First-principles data

[r2SCAN+rVV10] free-standing (110) slab of monoclinic (P21/c) Hf₀.₅Zr₀.₅O₂ with 8 cation layers, alternating Hf/Zr layers, coverage of 1 NH₃ per 38 Å² surface cell on each side (remark: not checked against measurements; sensitive to the arrangement of H): effective coordination number in cation layer 1 (counted from the face with the higher vacuum level) = 5.7, effective coordination number in cation layer 2 (counted from the face with the higher vacuum level) = 6.6, effective coordination number in cation layer 3 (counted from the face with the higher vacuum level) = 6.7, effective coordination number in cation layer 4 (counted from the face with the higher vacuum level) = 6.7, effective coordination number in cation layer 5 (counted from the face with the higher vacuum level) = 6.7, effective coordination number in cation layer 6 (counted from the face with the higher vacuum level) = 6.7